DFT results

| Formula | Symmetry | Method | Calculated band gap [eV] | experiment |
|---|---|---|---|---|
| rhombohedral PbMgS₂ | R3̄m | r2SCAN | 1.2 | - |
| monoclinic BaYAgO₃ | C2/m | HSE06 | 2.1 | - |
| rhombohedral Y₂GeI₂ | R3̄m | HSE06 | 0.6 | - |
| trigonal K₂GeF₆ | - | r2SCAN+rVV10 | 7.3 | - |
| HgCdO2 | R-3m | G0W0 with spin-orbit coupling | 2.1 | - |
| rhombohedral Pb₄HgTe₅ | R3̄m | HSE06 | 0.5 | - |
| hexagonal WSi₂P₄ | P6₃/mmc | r2SCAN+rVV10 | 0.6 | - |
| B2 TlBr | - | G0W0 with spin-orbit coupling | 2.6 | band gap 2.68 eV (CsCl type) |